r²SCAN+U gives Cr4Sb2O9 (C2/c) a shear modulus G of 75 GPa and a modulus of elasticity in tension of 187 GPa. r²SCAN+rVV10 gives pyrochlore Tl2Nb2O7 an average volume per atom of 13.5 A^3/atom. DFT (PBEsol) predicts that V3W13SnAs (I4mm) has a formation enthalpy of -0.05 eV per atom. r2SCAN meta-GGA predicts that Rb2Ir2PtGe3 (Pmmn) has a magnetic moment of 0.00 μ_B/atom. r2SCAN meta-GGA gives MgPd3S4 (I4/mmm) a crystallographic density Dx of 6.01 g/cc, an energy above the convex hull of competing phases of 188 meV/atom, an energy of cohesion of 3.81 eV per atom and an electronic density of states at the Fermi level N(EF) of 0.42 per eV per atom. r²SCAN+rVV10 gives a (100) slab of GaAl2Sb3 (Pmn21) a γ_surf of 0.74 J/m^2. r2SCAN meta-GGA gives a (10-10) slab of Y3CuSiSe7 (P63) (alternative termination) a γ_surf of 0.60 J/m^2. r2SCAN meta-GGA gives a neutral Pd vacancy in ordered Hf0.5Ti0.5Pd3 (P63/mmc) (Pd-rich) a defect formation enthalpy ΔHf of 2.13 eV. r2SCAN meta-GGA predicts that Ca2BiO2(AsO4) (Cmc21) has a bulk elastic modulus of 71 GPa. r²SCANh gives AgBiNiTeO6 (Pc) a magnetic moment of 0.00 μ_B/atom. G0W0 with spin-orbit coupling predicts that Ba2AcZr3AsO8 (P4/nmm) has a calculated bandgap of 2.16 eV. DFT (PBEsol) predicts that Pt2In3Pb (Pn-3m) has a magnetic moment of 0.00 μ_B/atom. r2SCAN meta-GGA gives L12 AgAu3 a magnetic moment of 0.00 μ_B/atom. Experimentally, V2O5(H2O)3 (navajoite) has a density of 2.56 g/cm³. r²SCAN+D4 gives VO2(OH)·H2O (Pc) a crystallographic density Dx of 2.99 g/cc. r2SCAN meta-GGA gives Nd2YTaN4 (C2/c) an average volume per atom of 14.3 A^3/atom. r²SCAN+rVV10 with independent particles and HSE06's gap, at long wavelengths gives Au2SiS3 (P-1) (gap: HSE06, wavelength: 589, thickness: 500) a n(0) (IPA) of 2.35 and a static birefringence Δn (IPA) of 0.128. r2SCAN meta-GGA gives ordered CdSe0.5S0.5 (I41/amd) a shear modulus G of 36 GPa and a modulus of elasticity in tension of 93 GPa. r2SCAN meta-GGA predicts that ordered TaGe1.5Si0.5 (P3112) has a mean formation energy of a set of vacancies of 1.12 eV. r2SCAN meta-GGA gives W3TcAs8 (C2/m) a formation enthalpy of -0.09 eV per atom. DD-RSH-CAM predicts that Dy4Cu6S9 (P-3m1) (remark: 4f levels left out) has a calculated bandgap difference (lowest direct − fundamental, DD-RSH-CAM) of 0.30 eV. r2SCAN meta-GGA predicts that a (001) slab of NbPd3Te (Pmmn) (remark: on (001), next to Te) has a dissociative chemisorption energy of H2S with fragments on neighbouring sites at the r²SCAN level of 1.84 eV. HSE06 hybrid DFT predicts that Y7Cu16GaO32 (P2) has an average volume per atom of 10.7 A^3/atom. r2SCAN meta-GGA gives a (01-11) slab of Hf2C (P-3m1) a WF of 3.91 eV. r2SCAN meta-GGA predicts that FeGa (Pmna) has a magnetic moment of 0.00 μ_B/atom.